ordered Cd0.5Hg0.5InF5 (P-1, no. 2) was studied in SevenNet-0 (machine-learned potential), where its lowest q = 0 optical phonon frequency ν_opt (minus sign if imaginary) equals 54.35 cm⁻¹.
Within optB86b-vdW, FrLuTe2 (P63/mmc) is found to have a lowest q = 0 optical phonon frequency ν_opt (minus sign if imaginary) of 27.04 cm⁻¹.
ordered In0.375Ga0.625Se0.625S0.375 (P3m1, no. 156) was studied in r2SCAN+D3(BJ), where its lowest q = 0 optical phonon frequency ν_opt (minus sign if imaginary) equals 12.68 cm⁻¹.
Within SevenNet-l3i5 (machine-learned potential), KLi2F3 (Immm, no. 71) is found to have a lowest q = 0 optical phonon frequency ν_opt (minus sign if imaginary) of 114.1 cm⁻¹.